Within r2SCAN, trigonal Ga2GePd2 (P-3m1) is found to have an electronic density of states near the Fermi level (within about 0.2 eV) of 0.261 states/eV per atom, an isotropically averaged Drude plasma energy of 5.511 eV, an in-plane Drude plasma frequency of 6.166 eV, a Drude ħω_p (c-axis component) of 3.884 eV, a mean ρ_0 × λ over crystal directions of 14.82 10⁻¹⁶ Ω m² and a basal-plane ρλ of 12.06 10⁻¹⁶ Ω m².